We ran DFT (r2SCAN) on rhombohedral GaCo4Ge3(11-20) surface (space group R3) (Ge-terminated, with CoGa beneath) and found that its vacuum work function is 4.86 eV.